Computed values

DFT (r2SCAN) run on TiGe2O6 [P42/mnm] finished: net spin moment = 0.00 μ_B/atom